DFT results

monoclinic PdPtGe2(010) slab (P21/m, No. 11), 7.3 Å thick; PBE; WF 4.61 eV
rhombohedral Ga5P2As3(11-20) slab (R3m, No. 160), 7.9 Å thick; PBE+D3(BJ); VBM depth below vacuum 5.08 eV
tetragonal NbTa3C4 (I4/mmm, No. 139), neutral Va_C center (next to 1 Nb and 5 Ta), calculated in a cell of 32 atoms; r2SCAN; avg. 1NN radial relaxation around the defect (+ outward, − inward) 0.035 Å; displacement d_max of the most displaced host atom 0.062 Å
hexagonal TiSSe (P63mc, No. 186), sheet, 3 layers thick; PBE+D3(BJ); mean NN distance 2.454 Å; thickness t measured between outermost atomic centres 14.87 Å; average interlayer distance d 5.936 Å
monoclinic W3NbSe2S2Te4 (Pm, No. 6); PBE+D3(BJ); average distance d_avg from Se to the 3 nearest atoms 2.554 Å; average distance d_avg from S to the 3 nearest atoms 2.424 Å
MgCdSe2 (I-42d), (110) surface, 17.0 Å film; PBE0@PBE; electron affinity (EA) 3.62 eV
monoclinic TiBaO3 (Pm, No. 6), neutral O_i center, calculated in a cell of 30 atoms; PBEsol; displacement d_max of the most displaced host atom 0.688 Å
monoclinic ZrSnGe2Si2N8 (Pm, No. 6), Al_Ge center (site 1 of 2), 1 out of 6; HSE06+D3(BJ); largest atomic spin magnetic moment 0.329 Bohr magnetons
Mg2Sr Laves phase(10-10) slab, 5.6 Å thick; PBE; mean NN distance 3.271 Å; film thickness (nucleus to nucleus) 3.924 Å; smallest interatomic separation 3.077 Å
C15 Bi2Cs, Sn_Bi center, 1 out of 16; PBE (remark: doubtful); electronic density of states near the Fermi level (within about 0.4 eV) 0.387 states/eV per atom
Ga3InS4, sheet; PBE; mean NN distance 2.392 Å; thickness t measured between outermost atomic centres 4.925 Å; a-axis length 3.703 Å; b-axis lattice constant 6.428 Å; average distance d_avg from Ga to the 4 nearest atoms 2.425 Å; average distance d_avg from In to the 4 nearest atoms 2.542 Å
hexagonal NbMoW2S8 (P-6m2, No. 187), Sb_W center, 1 out of 6; PET-OMat-S (machine-learned potential) (remark: doubtful: it includes the strain energy of another functional's geometry); energy of substitution 4.91 eV
Pd2GeSi (P21/m); PBEsol; smallest interatomic separation 2.422 Å
trigonal GaInAsSb (P3m1, No. 156), Sn_Sb center, 1 out of 9; PBE (remark: doubtful: the moment doesn't fit the electron count, so bands are partly filled on this k-mesh); total magnetization of the cell 0.604 Bohr magnetons; largest atomic spin magnetic moment 0.044 Bohr magnetons
monoclinic RuCoNa2O4(010) slab (C2/m, No. 12), 4.5 Å thick; PBE; WF 3.29 eV
filled skutterudite Fe4LaP12, neutral P_Fe center, calculated in a cell of 34 atoms; PBE; avg. 1NN radial relaxation around the defect (+ outward, − inward) 0.169 Å; displacement d_max of the most displaced host atom 0.173 Å
trigonal SnInAgCu(11-20) slab (P3m1, No. 156), 4.3 Å thick; revPBE; electronic density of states near the Fermi level (within about 0.2 eV) 0.711 states/eV per atom
wurtzite ZnS(10-10) slab (P63mc, No. 186), 13.3 Å thick; PBE+D3; VBM depth below vacuum 6.05 eV [lab value: ZnS (phase not stated): ionisation energy = 7.6 eV]
fluorite-type Ga2Au(111) slab, 7.2 Å thick; PBE+D3(BJ); electronic density of states near the Fermi level (within about 0.2 eV) 0.381 states/eV per atom
monoclinic PbSi2CGe2 (Cm, No. 8); r2SCAN; formation enthalpy 0.45 eV/atom
tetragonal HfO2(100) slab (P42/nmc, No. 137), 3.6 Å thick; LDA; electron affinity (EA) 2.65 eV [lab value: HfO2 (phase not stated): electron affinity = 2.7 eV]
monoclinic SnSSe (P21/m, No. 11); LDA (remark: doubtful: it includes the strain energy of another functional's geometry); formation enthalpy -0.43 eV/atom
ZrMo3Te8 (Pm), Br substituting for Te (site 3 of 8), 1 in 16; PET-OMat-S (machine-learned potential) (remark: doubtful: it includes the strain energy of another functional's geometry); energy of substitution -0.64 eV
rhombohedral FeBi2ScO6 (R3, No. 146); PBEsol; largest atomic spin magnetic moment 3.938 Bohr magnetons
Ag3CuAu2In2 (Pmm2); optB88-vdW; electronic density of states near the Fermi level (within about 0.4 eV) 0.287 states/eV per atom; mixing enthalpy with respect to Pmm2 Ag3Cu3In2 and Pmm2 Ag3Au3In2 -17.57 meV/atom
rock-salt ZrC(001) slab (Fm-3m, No. 225), 11.7 Å thick; PBEsol; WF 4.16 eV [lab value: ZrC (Fm-3m): work function = 3.8 eV]
rhombohedral SnZnO3 (R32, No. 155), neutral Va_O center (site 1 of 2), 40-atom simulation cell, with respect to the elemental phases; SevenNet-0+D3(BJ) (machine-learned potential); formation enthalpy 3.78 eV
trigonal SnSi4C5 (P3m1, No. 156), P_C center (site 3 of 5), 1 out of 15; PW91 (remark: doubtful); total magnetization of the cell 0.202 Bohr magnetons; largest atomic spin magnetic moment 0.025 Bohr magnetons
trigonal GaBP2(11-20) slab (P3m1, No. 156), 5.2 Å thick; RPBE; VBM depth below vacuum 5.21 eV
monoclinic ZrHfO4 (Pc, No. 7); B3LYP; calculated maximum bandgap in the neighbourhood of the Fermi energy 5.737 eV; calculated HOMO-LUMO energy gap ΔEHL 5.737 eV
rhombohedral SnSb2Te4 (R-3m, No. 166), sheet, thickness 1 layer; PET-OMAD-S (machine-learned potential) (remark: doubtful: it includes the strain energy of another functional's geometry); formation enthalpy -0.14 eV/atom
β-ZrSi (Cmcm), (110) surface, 7.0 Å film; PBEsol; surface energy 2.65 J m⁻²